Task: estimate the r2SCAN+rVV10 result for the reaction W-O + NH3 → W-NH2 + H-O of one molecule with one W-O bond in vitreous WO₃ (bare glass before the molecule comes, one 1.83 Å W–O bond chosen for a low-energy product, attacked W bonded to 6 O, leaving O bonded to 2 W at 112° to the reacting bond) (remark: a learned potential made the glass; its cells are open ones, with large voids).
Answer: atoms-in-molecules (AIM) charge on the W undergoing attack 2.98 e and AIM charge on the departing oxygen atom -1.06 e